Computed values

According to r2SCAN+rVV10, the reaction O-H* + Ru(tmm)(CO)3 → O-Ru(CO)3(tmm·H)* (Ru(tmm)(CO)3 = tricarbonyl(trimethylenemethane)ruthenium) at a full inhibitor layer of butyltrihydroxysilane (bound by Si(nBu)(OH)3 → SiC4H11O3* + H*; 2.8 per nm²), less one molecule per cell, on methylated a-SiO2 representing SiOCH, with surface densities of 2.8 nm⁻² for Si-CH3 and 1.4 nm⁻² for OH (lateral cell area: 1.45 nm²) (remark: not checked against measurements; a higher saddle may lie on the way; a surface atom is drawn up, over an unknown barrier; an unconfirmed saddle; one patch of a glass that a learned potential made; the slab may have a lower form) has a transition-state energy (relative to the separated reactants) of 0.97 eV, an activation barrier (from the adsorbed state) of 1.79 eV and a shift of the transition-state energy by the inhibitor (inhibited less uninhibited surface, each at its best site) of 0.52 eV.

According to hybrid DFT (HSE06), a C-for-N substitution in wurtzite aluminium nitride (charge 0, spin 1/2, about Cs symmetry, nucleus: Al with 3 N at 1.87 to 1.92 Å and 1 C at 1.95 Å, 1.95 Å from the atom with the most spin, mean of 2 alike) (remark: the isotropic part lacks core polarization) has an isotropic ²⁷Al hyperfine coupling a of -6.18 MHz and an axial ²⁷Al hyperfine coupling b (A∥ = a + 2b) of 5.63 MHz.

At the rev-vdW-DF2 level, rutile NiF2 in P42/mnm (remark: open d shells are described poorly without a U; only collinear orders in a small cell were searched) shows a net magnetic moment per formula unit of 0.00 μB and a largest atomic moment of 1.60 μB. In experiments on NiF2 (P42/mnm), the ordered moment is 2 μB (rutile, for Ni).

According to ωB97X-D3(BJ), gaseous Sn(OMe)2⁻ (doublet, anion of: dimethoxotin) has a zero-point energy of 2.207 eV.

At the r2SCAN with half a core hole level, an O atom (neighbours In at 2.14 Å (which has 5 O), In at 2.18 Å (6 O), In at 2.29 Å (4 O), In at 2.34 Å (6 O); 2.76 Å from the defect) at an O vacancy (charge 0; the missing O was bonded to 3 In; nearest metals In at 1.7 Å, In at 2.0 Å, In at 2.1 Å, In at 3.7 Å and In at 3.7 Å) in amorphous oxide of In and Ga in the atomic ratio 3:1 (remark: such values missed their lab check; a learned potential made the glass; the structure isn't a minimum in HSE06; it may ionize in a larger cell) shows a shift of the onset of the O K-edge absorption (relative to the same atom without the defect) of -0.20 eV and a shift of the centroid of the O K-edge absorption (relative to the same atom without the defect) of -0.13 eV.

According to r2SCAN+rVV10//rev-vdW-DF2, CO2(a) → CO(a) + O(a) on the Al-terminated (110) face of Al3Ti (remark: the same calculation in rev-vdW-DF2 missed its lab check) has an activation barrier from the adsorbed reactant of 0.12 eV and an energy of the transition state relative to the gas-phase reactant of -0.74 eV.

At the optB88-vdW//rev-vdW-DF2 level, the dissociation of adsorbed CCHCHCCCHO into adsorbed CCHCHCCCO and H on Mo(111) (remark: not checked against measurements) shows a reaction energy (each species adsorbed separately) of -0.21 eV.

According to RPBE, the fcc Rh(111) / Si-terminated fluorite CoSi2(111) junction (bottom-up sequence, lattice matching 13:7 (surface cells), largest strain 1.3%, in-plane rotation of close-packed rows 5° per successive crystal) (remark: the same calculation in r2SCAN missed its lab check; an idealized interface) has a work of adhesion (between the lower Rh and the upper CoSi2) of 3.35 J/m².

According to r2SCAN+rVV10//rev-vdW-DF2, dissociation of adsorbed NiCl into adsorbed Ni and adsorbed Cl on Al/Ni-terminated NiAl(110) (remark: the same calculation in rev-vdW-DF2 missed its lab check) has an activation barrier from the adsorbed reactant of 0.49 eV.

At the optB88-vdW//rev-vdW-DF2 level, HCl* on Si-terminated Mo3Si(110) (remark: the same calculation in rev-vdW-DF2 missed its lab check on binding energies) shows a harmonic free energy of adsorption at 10 Pa (200 °C) of 0.69 eV, a harmonic free energy of adsorption at 10 Pa (300 °C) of 0.89 eV and a harmonic free energy of adsorption at 10 Pa (400 °C) of 1.08 eV.

According to PBE0-D3(BJ), the gas-phase reaction RhCp(CO)2 + H2 → RhH(CO)2 + CpH (remark: not checked against measurements) has a reaction enthalpy at 298 K of 173.0 kJ/mol and a reaction entropy at 298 K and 1 bar of 67 J/(mol K).

According to rev-vdW-DF2, the band of the Ge-H stretch of GeH bonded to Ge and two Si (one mode per cell) at the reacting site before the step GeH3* → GeH* + H2(g) (at two bonded surface atoms (Ge-GeH3 and Ge-H)) on otherwise H-terminated Si(110) (lateral cell size 1.3 nm²) (remark: not checked against measurements) has an infrared intensity (per cell, field normal to the surface) of 9.8 km/mol.

According to RPBE//rev-vdW-DF2, the reaction Ti(cyclo[CCHCHCHCH])(N(CH3)2)3* → Ti(N(CH3)2)3* + cyclo[CCHCHCHCH]* on Al-terminated γ-TiAl(110) (remark: this method puts whole depositions too far uphill) has a reaction energy (each species adsorbed separately) of -0.27 eV.

At the DFT (r2SCAN) level, a Ga-for-P substitution in ZB indium(III) phosphide (total magnetization (μB): 1 for q = -1, 0 for q = -2) (remark: such energies were too low in their lab check) shows a vertical photoionization energy (electron release from charge -2) of 0.36 eV and a vertical emission energy if radiative (hole capture at charge -2) of 0.67 eV.

According to PBEsol on rescaled r2SCAN geometries, a freestanding (100) thin film (t = 1.79 nm) of cubic copper in Fm-3m (thickness 10 ML, temperature 300 K, current direction [011]) (remark: not checked against measurements) has a ballistic conductance per width (Fermi level shifted by -0.2 eV) of 25.6 G₀/nm, a ballistic conductance per width (Fermi level shifted by -0.1 eV) of 26.1 G₀/nm, a ballistic conductance per width (Fermi level shifted by +0.1 eV) of 27.5 G₀/nm and a ballistic conductance per width (Fermi level shifted by +0.2 eV) of 27.8 G₀/nm.

According to r2SCAN+rVV10//rev-vdW-DF2, adsorbed Ta(HI)(NH)I on ε-TaN(10-11) (N termination) (remark: the same calculation in rev-vdW-DF2 missed its lab check) has a formation energy (against Ta(s), HI(g), NH3(g) and H2(g)) of -4.50 eV.